DFT results

K2Ag2GeS4 in Fddd / DFT-HSE06 / calculated direct gap Eg^dir 2.80 eV
rhombohedral CdPbPo2 in R-3m / r2SCAN+rVV10 / density ρ 9.31 g cm⁻³ / decomposition energy (negative if stable) 43 meV per atom / cohesive energy per atom 2.61 eV atom⁻¹ / D(EF) 0.09 per eV per atom